Simulation summary

Calculations on AlP (F-43m) (same cell size and shape as AlAs) with SCAN yield a reciprocal of the direction-averaged inverse hole effective mass of 0.334 m₀.

Calculations on NbAu3S3Se (R3m) (same cell size and shape as Ag3NbS3Se) with HSE06 yield a calculated band gap of 1.16 eV.

With r²SCAN, we obtain for Bi2AuCuBa4 (P4/mmm) a formation energy from the elements of -0.82 eV per atom.

With PET-OMat-S (machine-learned potential), we obtain for LiPdPt2Sc4 (R-3m) a G_VRH of 34.61 GPa, a VRH-averaged elastic modulus E of 93.26 GPa, a C11 of 162.6 GPa, a C12 of 76.30 GPa, a C13 of 67.94 GPa and a C33 of 165.2 GPa.

With GGA-PBEsol, we obtain for CuSO4 (C2/c) a maximum atom-resolved spin moment of 0.618 μB and a median energy of optical transitions of 7.681 eV. In the lab, CuSO4 (CuSO4 type, Pnma) shows an ordered moment of 0.8 μB (for Cu, neutron diffraction).

With LDA, we obtain for GaCoGe (P4/nmm) (remark: doubtful; without LO-TO splitting) a top zone-centre optical mode of 290 cm-1.

Calculations on Sr4CaSnS6 (C2/m) with HSE06 yield a calculated band gap of 2.87 eV.

With HSE12, we obtain for TiMg2O4 (Imma) a calculated band gap of 5.69 eV.